Computed values

formula, symmetry, system, theory, remark, result
monoclinic Be2Si2AsP3, "C2, No. 5", -, LDA, -, hole mass (harmonic mean over directions) 0.272 m_e
monoclinic AlGaS2I2, "Pc, No. 7", -, LDA, -, hole mass (harmonic mean over directions) 0.792 m_e
orthorhombic ZrF4, "Ccce, No. 68", "atomically thin sheet, 1 layer", rVV10, -, hole mass (harmonic mean over directions) 2.012 m_e
monoclinic SnPt3S4Se4, "Cm, No. 8", -, optB88-vdW, doubtful: the gap is so narrow that the bands may be inverted, hole mass (harmonic mean over directions) 0.441 m_e
monoclinic CsAsH2, "Cm, No. 8", -, LDA, -, hole mass (harmonic mean over directions) 1.846 m_e
monoclinic K4TlInCl6, "C2/m, No. 12", -, N12-SX, doubtful, hole mass (harmonic mean over directions) 1.173 m_e
GaAl3P2As2, Amm2, -, HSE06, -, hole mass (harmonic mean over directions) 0.265 m_e; shear modulus (Hill average) 48.56 GPa; Young's modulus (Hill average) 121.7 GPa; Poisson's ratio (Hill average) 0.253; Vickers hardness (empirical estimate) 7.333 GPa; longitudinal speed of sound in a polycrystal 6.509 km/s
Rb2PdCl3I, Amm2, -, r²SCAN, doubtful, hole mass (harmonic mean over directions) 2.035 m_e
triclinic FrCs3H4O4, "P1, No. 1", -, GGA-PBEsol, doubtful, hole mass (harmonic mean over directions) 2.436 m_e
KAsSeO6, P312, -, GGA-PBEsol, doubtful, hole mass (harmonic mean over directions) 5.843 m_e
BaSrCdPBi, Cmc21, -, r²SCAN, -, hole mass (harmonic mean over directions) 0.268 m_e
In4Ga2ScAlO12, P1, -, mBJ, -, hole mass (harmonic mean over directions) 2.041 m_e
monoclinic PbN3Br, "P21/m, No. 11", -, GGA-PBEsol, -, hole mass (harmonic mean over directions) 1.243 m_e; shear modulus (Hill average) 19.48 GPa; Young's modulus (Hill average) 51.02 GPa; Poisson's ratio (Hill average) 0.310; longitudinal speed of sound in a polycrystal 3.387 km/s; transverse speed of sound in a polycrystal 1.778 km/s
monoclinic YAgS2, "C2, No. 5", -, r2SCAN+D3(BJ)-ATM, -, hole mass (harmonic mean over directions) 0.627 m_e
rhombohedral RhTeBr, "R3m, No. 160", -, GGA-PBEsol, doubtful, hole mass (harmonic mean over directions) 1.525 m_e
tetragonal SnGe2SiS8, "P-4, No. 81", -, r²SCAN, doubtful, hole mass (harmonic mean over directions) 1.520 m_e
monoclinic Cu4Zr2Te5S, "Cm, No. 8", -, r²SCAN, doubtful: the gap is so narrow that the bands may be inverted, hole mass (harmonic mean over directions) 0.309 m_e
monoclinic Sn2PtS6, "C2/m, No. 12", "atomically thin sheet, 1 layer", LDA, -, hole mass (harmonic mean over directions) 0.496 m_e
orthorhombic Sr2CdPAs, "Cmc21, No. 36", -, GGA-PBEsol, -, hole mass (harmonic mean over directions) 0.285 m_e; shear modulus (Hill average) 28.96 GPa; Young's modulus (Hill average) 72.02 GPa; Poisson's ratio (Hill average) 0.243; longitudinal speed of sound in a polycrystal 4.203 km/s
orthorhombic CuGa2AsSe2, "Cmc21, No. 36", -, r²SCAN, doubtful, hole mass (harmonic mean over directions) 1.506 m_e
hexagonal Ta3TeI7, "P63mc, No. 186", "atomically thin sheet, 1 layer", MGGAC, doubtful, hole mass (harmonic mean over directions) 5.575 m_e
monoclinic Fr4HgAsP, "P21/m, No. 11", -, r²SCAN, doubtful, hole mass (harmonic mean over directions) 0.996 m_e
AgCrP2S6, P2/c, -, r2SCAN+rVV10, not the ground state; doubtful, hole mass (harmonic mean over directions) 1.984 m_e
orthorhombic Sc2In2GaN5, "Immm, No. 71", -, optB88-vdW, doubtful, hole mass (harmonic mean over directions) 0.483 m_e
monoclinic LuInI6, "C2, No. 5", "atomically thin sheet, 2 layers", PBEsol+D3, doubtful, hole mass (harmonic mean over directions) 0.519 m_e
triclinic NbOBr2, "P-1, No. 2", -, TM, doubtful, hole mass (harmonic mean over directions) 7.143 m_e
monoclinic Ir2BiAsS2, "P21, No. 4", -, MGGAC, -, hole mass (harmonic mean over directions) 0.499 m_e
BaSb2AlGaO7, R3, -, TASK, -, hole mass (harmonic mean over directions) 1.768 m_e
monoclinic In2AlAs2Sb, "Cm, No. 8", -, TPSS, doubtful: the gap is so narrow that the bands may be inverted, hole mass (harmonic mean over directions) 0.055 m_e
triclinic Al2Te2ClI, "P1, No. 1", -, HSE06+D3, -, hole mass (harmonic mean over directions) 0.632 m_e
monoclinic Mg2Zn3O5, "C2, No. 5", -, r2SCAN+D3(BJ)-ATM, -, hole mass (harmonic mean over directions) 1.040 m_e
orthorhombic SiCN2, "Pmn21, No. 31", -, r²SCAN, -, hole mass (harmonic mean over directions) 0.586 m_e; energy of mixing from CN and SiN in the Pnnm structure 246.9 meV/atom